Simulation summary

With r²SCAN+rVV10, we obtain for a slab model of the tetragonal ZrO2 (100) surface (P42/nmc, free-standing, 8 cation layers) (indexed with a = 3.6 Å, b = 3.6 Å, c = 5.2 Å, no adsorbates) (remark: not checked against measurements; the film left that phase as it relaxed, and what it became depends on the search) an excess normal force per unit width per face along the 5.20 Å cell edge (positive in tension) of -6.46 N/m, an excess stress per surface transverse to the 5.20 Å cell edge (positive values tensile) of 8.80 N/m and an excess shear stress per face along the 5.20 Å cell edge (absolute value) of 0.04 N/m.